a wurtzite-phase Zn$_{0.67}$Mg$_{0.33}$O(0001) layer between two iridium (111) contacts held at the same potential (8 cation monolayers, chemically ordered with zigzag rows of the minor cation, single-domain state, abrupt contacts to fcc Ir strained onto the film) was studied in r2SCAN+rVV10 (remark: not checked against measurements; a band edge is near the Fermi level in r2SCAN+rVV10, so carriers may spill into the film), where its out-of-plane polarization change ΔP$_z$ from the layered hexagonal phase to the film-center structure at zero field equals 85.0 μC/cm² and its electric displacement D at the film center equals 86.8 μC/cm².